First-principles data

According to PBEsol, RbCrTeO6 in P312 (at 5 GPa) has a largest spin moment on one atom of 0.974 μB.
At the PET-MAD-S 1.6 (machine-learned potential) level, HgZn4SSe4 in R3m shows a volume of 23 Å³ per atom.
At the MS-PBEl level, La2Ag3Al in Fmmm (+4.5% shear strain between [001] and [010]) shows a density of states within about 0.4 eV of the Fermi level of 0.767 states/eV per atom.
At the PBEsol level, MgSc3Ru6Ni2 in R3m shows a volume of 15 Å³ per atom.
According to SCAN, Ti2Cr in I4/mmm (+3% biaxial strain in the (001) plane, other dimensions held) has a density of states within about 0.2 eV of the Fermi level of 1.585 states/eV per atom, a mean Fermi velocity of 2.408 10⁵ m/s, an energy relative to the unstrained cell of 25.90 meV/atom and a mean in-plane stress, positive in tension of 8.925 GPa.
According to rMS-RPBEl, beta-Cr2N (-2.4% uniaxial strain along [0001], other dimensions held) has a density of states within about 0.2 eV of the Fermi level of 0.969 states/eV per atom, an energy relative to the unstrained cell of 7.089 meV/atom and a uniaxial stress, positive in tension of -10.39 GPa.
At the PBEsol level, Ru3Ir4Co in Amm2 (+1.5% uniaxial strain along [100]) shows a density of states within about 0.2 eV of the Fermi level of 1.075 states/eV per atom, an energy relative to the unstrained cell of 4.256 meV/atom and a uniaxial stress, positive in tension of 6.514 GPa.
At the PBEsol level, Nb2VAu2 in I4/mmm shows a density of states within about 0.2 eV of the Fermi level of 0.749 states/eV per atom, a shear modulus (Hill average) of 48.51 GPa, a Young's modulus (Hill average) of 134.6 GPa, an elastic constant C11 of 254.0 GPa, an elastic constant C12 of 171.3 GPa and an elastic constant C13 of 169.2 GPa.
At the SevenNet-0 (machine-learned potential) level, Ir4SiGe in Pmn21 (remark: doubtful: it relaxed to a cell whose proportions differ from the given one's by over 8%; without LO-TO splitting) shows a highest zone-center phonon of 345 cm⁻¹.
At the PBEsol level, B5P2Bi2Sb in R3m (-2.4% biaxial strain in the (11-20) plane) shows an energy relative to the unstrained cell of 15.97 meV/atom and a mean in-plane stress, positive in tension of -6.732 GPa.
According to PBEsol, Fe8Al in I4/mmm has a volume of 11 Å³ per atom.
At the PBEsol level, Be4Zn2Se5Te in P3m1 (+1% biaxial strain in the (0001) plane) shows an energy relative to the unstrained cell of 1.724 meV/atom and a mean in-plane stress, positive in tension of 1.459 GPa.
At the PBEsol level, Zr4Te5S in C2/m shows a volume of 25 Å³ per atom.
At the LDA level, Cr2Al in P-3m1 (spins up-up-down) shows a volume of 12 Å³ per atom.
According to PBEsol, Au2PbSb in P4/mmm (remark: without LO-TO splitting) has a highest zone-center phonon of 118 cm⁻¹.
At the PBEsol level, ScBiO4 in Cmmm (at 4 GPa) shows a volume of 13 Å³ per atom.
According to r2SCAN, FeCoNi2B4 in Pm has a volume of 8 Å³ per atom.
At the PET-OMat-S (machine-learned potential) level, TiNb2Ru4Al in R-3m shows a shear modulus (Hill average) of 90.80 GPa, a Young's modulus (Hill average) of 238.5 GPa, an elastic constant C11 of 334.6 GPa, an elastic constant C12 of 151.5 GPa, an elastic constant C13 of 152.0 GPa and an elastic constant C33 of 335.6 GPa.
At the PBEsol level, MgZn3Se4 in P3m1 shows a formation energy of -0.8 eV per atom.
At the HSE06+BSE level, La2FeCoO6 in R-3 (remark: doubtful) shows a binding energy of the lowest direct exciton of 0.683 eV.
According to HSE06, YNaSn2S4 in P2/m has a calculated smallest direct gap of 1.339 eV.
According to PBEsol, Tl2S in P-3m1 (on the lattice of Tl2Se) has an elastic constant C33 of 14.67 GPa, an elastic constant C44 of 14.69 GPa, a Poisson's ratio (Hill average) of 0.256, a longitudinal speed of sound in a polycrystal of 1.888 km/s, a transverse speed of sound in a polycrystal of 1.081 km/s and an elastic Debye temperature of 114.0 K.
According to HSE06, Pb7SSe5Te in R3m has a calculated smallest direct gap of 0.826 eV.
At the r²SCAN+D3(BJ) level, C4H8N10O8 in P-1 (remark: doubtful) shows an electron effective mass of 4.39 electron masses.